- tetragonal KNaPbN$_{2}$ (P$\bar{4}$m2): PBE crystal density 4.545 g/cm^3, nearest-neighbor distance averaged over all atoms 2.467 Å, a-axis lattice constant 4.104 Å, length of lattice vector c 6.450 Å, average Na-site bond length (4 nearest neighbors) 2.356 Å
- Cd2ZnTe3 (Cmc21), +2% biaxial strain in the (010) plane, other dimensions held: PBE harmonic mean of the directional hole effective masses 0.160 mₑ, energy difference ΔE with respect to the unstrained lattice 7.539 meV per atom, average in-plane normal stress (+ tensile, − compressive) 1.628 GPa
- TaWSe4 (P-6m2): PBE+D3(BJ) near-Fermi-level density of states (DOS, window half-width ≈ 0.2 eV) 0.416 states/eV per atom
- orthorhombic Fe$_{2}$PtNi (Pmmm): PBEsol near-Fermi-level density of states (DOS, window half-width ≈ 0.2 eV) 0.640 states/eV per atom, Fermi velocity averaged over the Fermi surface 4.047 10⁵ m/s, near-E$_{F}$ spin polarization -40.04 %, maximum local spin moment 2.670 μB
- Hf3N4 (I-43d): r²SCAN arithmetic mean of the Voigt and Reuss shear moduli 31.98 GPa, isotropic Young's modulus in the Voigt–Reuss–Hill (VRH) scheme 89.52 GPa, elastic modulus C$_{11}$ 168.1 GPa, elastic modulus C$_{12}$ 139.2 GPa, elastic modulus C$_{44}$ 54.07 GPa
- AlIn2Ga3As6 (P31m), +4.5% shear strain between [11-20] and [0001]: CHGNet 0.3.0+D3(BJ) (machine-learned potential) energy difference ΔE with respect to the unstrained lattice 0.740 meV per atom, shearing stress (τ) 0.278 GPa
- WMoSeTe3, sheet: HSE06 calculated direct band gap 1.640 eV
- In3AlGa2As6 (P31m): r²SCAN S-wave velocity of the polycrystalline material 2.596 km/s, elastic-constant Debye temperature T$_{D}$ 291.9 K
- CsKCl2 (R-3m), at 6 GPa: PBEsol static dielectric constant ε$_{0}$ 4.5
- tetragonal In$_{2}$GaP$_{3}$ (I$\bar{4}$m2): PET-OMat-S (machine-learned potential) atomic volume 24.5 Å3/atom
- monoclinic GaAl$_{3}$N$_{4}$ (Pm): PBE a-axis lattice constant 5.082 Å, unit-cell edge length b 3.150 Å, length of lattice vector c 5.454 Å, crystal density 3.931 g/cm^3, nearest-neighbor distance averaged over all atoms 1.908 Å, β (conventional cell) 90.04 degrees
- trigonal Sn$_{2}$CGe (P3m1): PBEsol crystal density 6.649 g/cm^3, nearest-neighbor distance averaged over all atoms 2.293 Å, a-axis lattice constant 3.310 Å, length of lattice vector c 16.96 Å, mean first-shell distance at the Sn site 2.615 Å